DFT results

With DFT-LDA, we obtain for Y4CNS2 in P2/m (+1.6% biaxial strain in the (001) plane, other dimensions held) a density of states N(E) averaged over approximately EF ± 0.2 eV of 0.228 states/eV per atom.

With DFT (PBEsol), we obtain for Cu3Pt2Co2 in I4mm a density of states N(E) averaged over approximately EF ± 0.2 eV of 0.868 states/eV per atom, a spin polarization P close to the Fermi level of -58.84 % and a maximum atom-resolved spin moment of 1.896 μ_B.

Calculations on LiPdSr2As2 in P-6m2 (-1% [010] uniaxial strain) with OFR2 yield a density of states N(E) averaged over approximately EF ± 0.2 eV of 0.496 states/eV per atom.

With PBEsol+SOC, we obtain for Ru2Ge in P6_3/mmc a density of states N(E) averaged over approximately EF ± 0.2 eV of 1.335 states/eV per atom, a maximum atom-resolved spin moment of 0.655 μ_B and a largest absolute orbital contribution to an atom's magnetic moment of 0.066 μ_B.

With r2SCAN meta-GGA, we obtain for InAgSeTe in R3m (biaxial ε∥ = -1.2%, (0001) plane) a density of states N(E) averaged over approximately EF ± 0.2 eV of 0.246 states/eV per atom, a mean magnitude of the group velocity on the Fermi surface of 3.237 10⁵ m/s, an elastic strain energy of 2.224 meV/atom and an average in-plane stress (σxx + σyy)/2 (tensile > 0) of -0.901 GPa.

With N12, we obtain for CdSc2Zr in P4/mmm (+2.25% biaxial strain in the (001) plane) a density of states N(E) averaged over approximately EF ± 0.2 eV of 1.074 states/eV per atom, a mean magnitude of the group velocity on the Fermi surface of 2.201 10⁵ m/s and an average in-plane stress (σxx + σyy)/2 (tensile > 0) of 1.626 GPa.

With HSE06 hybrid DFT, we obtain for SnInAl2Cu2Sc2 in Cmmm (+2.25% biaxial strain parallel to (100), zero out-of-plane strain) a density of states N(E) averaged over approximately EF ± 0.2 eV of 0.368 states/eV per atom, an elastic strain energy of 11.40 meV/atom and an average in-plane stress (σxx + σyy)/2 (tensile > 0) of 4.205 GPa.

With rev-vdW-DF2, we obtain for MoTa2S4Se2 in P-6m2 (biaxial ε∥ = +3%, (0001) plane) a density of states N(E) averaged over approximately EF ± 0.2 eV of 0.630 states/eV per atom, an elastic strain energy of 24.33 meV/atom and an average in-plane stress (σxx + σyy)/2 (tensile > 0) of 6.327 GPa.

With DFT-LDA, we obtain for Ga2Ir2Fe2TiZr in P-4m2 a density of states N(E) averaged over approximately EF ± 0.2 eV of 0.214 states/eV per atom.

With r2SCAN meta-GGA, we obtain for Ag3CrTe4 in P-43m a density of states N(E) averaged over approximately EF ± 0.2 eV of 0.483 states/eV per atom, a spin polarization P close to the Fermi level of 29.43 % and a maximum atom-resolved spin moment of 2.458 μ_B.

With DFT-LDA, we obtain for SrCuO2 in Cmcm (+2% uniaxial strain along [010], other dimensions held) a density of states N(E) averaged over approximately EF ± 0.2 eV of 0.771 states/eV per atom and a maximum atom-resolved spin moment of 0.001 μ_B.

Calculations on InCaF6 in Fm-3m (biaxial ε∥ = -3%, (001) plane) with BEEF-vdW (remark: doubtful: the average over energy may be far from the value at the Fermi level itself, and can even change the other way) yield a density of states N(E) averaged over approximately EF ± 0.2 eV of 1.757 states/eV per atom.

Calculations on InPd6V in P4/mmm (under 2.5 GPa pressure) with DFT (PBEsol) yield a density of states N(E) averaged over approximately EF ± 0.2 eV of 0.548 states/eV per atom, a spin polarization P close to the Fermi level of 22.66 % and a maximum atom-resolved spin moment of 0.170 μ_B.

With HSE06 hybrid DFT, we obtain for MnMo2Ti in F-43m a density of states N(E) averaged over approximately EF ± 0.2 eV of 0.700 states/eV per atom.

Calculations on MoTiHf4 in Amm2 (under 8 GPa pressure) with DFT-LDA yield a density of states N(E) averaged over approximately EF ± 0.2 eV of 1.256 states/eV per atom.

Calculations on Sr2PtCoSi2 in P-4m2 with HSE06 hybrid DFT yield a density of states N(E) averaged over approximately EF ± 0.2 eV of 0.262 states/eV per atom.

Calculations on CaCd in Pnma with DFT (PBEsol) yield a density of states N(E) averaged over approximately EF ± 0.2 eV of 0.825 states/eV per atom, a modulus of rigidity (Hill average) of 13.01 GPa, a Hill-averaged Young's modulus of 34.39 GPa, a Poisson's ratio from the Hill-averaged bulk and shear moduli of 0.321, a polycrystalline longitudinal sound velocity of 3.342 km/s and a polycrystalline transverse sound velocity of 1.714 km/s.

With r2SCAN meta-GGA, we obtain for Sn2Mn2La in I4/mmm a density of states N(E) averaged over approximately EF ± 0.2 eV of 0.592 states/eV per atom and a maximum atom-resolved spin moment of 3.978 μ_B.

With DFT (PBEsol), we obtain for tantalum nitride in P6_3/mmc (keeping the HfN lattice) a density of states N(E) averaged over approximately EF ± 0.2 eV of 0.263 states/eV per atom.

Calculations on InCu4Pd in F-43m with rVV10 yield a density of states N(E) averaged over approximately EF ± 0.2 eV of 0.320 states/eV per atom.

With r2SCAN meta-GGA, we obtain for WV2C in Cmcm a density of states N(E) averaged over approximately EF ± 0.2 eV of 0.451 states/eV per atom.

With HSE12, we obtain for diiron silicide in P-3m1 a density of states N(E) averaged over approximately EF ± 0.2 eV of 0.292 states/eV per atom, a spin polarization P close to the Fermi level of -27.89 % and a maximum atom-resolved spin moment of 3.056 μ_B.

Calculations on Ir2NpSi2 in P4/nmm (+2.25% [001] uniaxial strain) with HSE06 hybrid DFT (remark: not the ground state) yield a density of states N(E) averaged over approximately EF ± 0.2 eV of 0.511 states/eV per atom, a spin polarization P close to the Fermi level of 15.32 %, a maximum atom-resolved spin moment of 3.638 μ_B, an elastic strain energy of 5.621 meV/atom and a uniaxial stress σ (positive in tension) of 4.752 GPa.

Calculations on Cu2SrGeSb2 in P-3m1 (biaxial ε∥ = +2%, (0001) plane) with HSE06 hybrid DFT yield a density of states N(E) averaged over approximately EF ± 0.2 eV of 0.066 states/eV per atom, an elastic strain energy of 6.556 meV/atom and an average in-plane stress (σxx + σyy)/2 (tensile > 0) of 2.264 GPa.

With rMS-RPBEl, we obtain for molybdenum diarsenide in Cmc2_1 (under 12 GPa pressure) a density of states N(E) averaged over approximately EF ± 0.2 eV of 0.158 states/eV per atom.

Calculations on Al2Zn4Y3 in C2/m with DFT-LDA yield a density of states N(E) averaged over approximately EF ± 0.2 eV of 0.659 states/eV per atom.

With DFT (PBEsol), we obtain for V7Ru in I4/mmm a density of states N(E) averaged over approximately EF ± 0.2 eV of 1.077 states/eV per atom, a modulus of rigidity (Hill average) of 60.86 GPa, a Hill-averaged Young's modulus of 167.2 GPa, an elastic stiffness c11 of 294.5 GPa, an elastic stiffness c12 of 204.6 GPa and an elastic stiffness c13 of 159.6 GPa.

With BLYP, we obtain for ZnTa in P4/nmm a density of states N(E) averaged over approximately EF ± 0.2 eV of 0.898 states/eV per atom and a mean magnitude of the group velocity on the Fermi surface of 4.113 10⁵ m/s.

Calculations on Ag3Co4Ru in Pmmm (keeping the RuCo4Ni3 lattice) with r2SCAN meta-GGA yield a density of states N(E) averaged over approximately EF ± 0.2 eV of 0.577 states/eV per atom, a spin polarization P close to the Fermi level of -43.50 % and a maximum atom-resolved spin moment of 1.783 μ_B.

With HSE06 hybrid DFT, we obtain for SnSbSe2 in P2_1/m (-1.5% biaxial strain parallel to (001), zero out-of-plane strain) a density of states N(E) averaged over approximately EF ± 0.2 eV of 0.158 states/eV per atom.

With DFT (PBEsol), we obtain for In2Au5Cu in Pmm2 a density of states N(E) averaged over approximately EF ± 0.2 eV of 0.321 states/eV per atom.

Calculations on InGeP in R3m with HSE06 hybrid DFT yield a density of states N(E) averaged over approximately EF ± 0.2 eV of 0.266 states/eV per atom and a mean magnitude of the group velocity on the Fermi surface of 8.772 10⁵ m/s.